Simulation summary

[r²SCAN+U] SrCo₂(AsO₄)₂ [I4₁cd, tetragonal]: shear modulus = 48 GPa, Young's modulus = 123 GPa
[r²SCAN+rVV10] ScAl₂B₆ [P6/mmm, hexagonal], (112̄1) facet: surface energy = 2.10 J/m²